{"compound": "Mn2NiPt9", "space_group": "P-3m1", "method": "optB86b-vdW", "magnetic moment per atom [Bohr magnetons per atom]": 0.78}
{"compound": "MgVI4", "space_group": "R-3m", "system": "+1.2% uniaxial strain along [11-20]", "method": "SCAN+rVV10", "magnetic moment per atom [Bohr magnetons per atom]": 0.50}
{"compound": "BaMnFeP2", "space_group": "I-4m2", "method": "PBEsol+SOC", "remark": "doubtful", "magnetic moment per atom [Bohr magnetons per atom]": 0.20}
{"compound": "L12 Mn3Ge", "space_group": "Pm-3m", "system": "+2% biaxial strain in the (001) plane, other dimensions held", "method": "PBEsol", "magnetic moment per atom [Bohr magnetons per atom]": 1.29, "expt.": "unstrained Mn3Ge (D0_22, I4/mmm): saturation moment per atom = 0.23 μB (298 K, composition Mn3.4Ge)"}
{"compound": "Sr3MgCo2O6", "space_group": "C2", "method": "r2SCAN+rVV10", "remark": "not the ground state", "magnetic moment per atom [Bohr magnetons per atom]": 0.50}
{"compound": "NiTa2S2O4", "space_group": "Cm", "method": "r2SCAN+rVV10", "magnetic moment per atom [Bohr magnetons per atom]": 0.22}
{"compound": "Ag2FeVS4", "space_group": "Amm2", "system": "on the lattice of Ag2FeSnS4", "method": "vdW-DF-C09", "magnetic moment per atom [Bohr magnetons per atom]": 0.13}
{"compound": "Mn2NiAl3", "space_group": "P4/mmm", "method": "PBEsol+SOC", "magnetic moment per atom [Bohr magnetons per atom]": 0.70}